## tapiolite-(Mn) (manganese tantalate)
r2SCAN+U results
net spin moment: 0.0 μB per atom

## Ac2CoN2 (I4/mmm)
r²SCAN results
net spin moment: 0.0 μB per atom

## Pt3CTe (#2)
r2SCAN+rVV10 results
net spin moment: 0.0 μB per atom

## Ti5Si2O (#15)
r²SCAN results
net spin moment: 0.0 μB per atom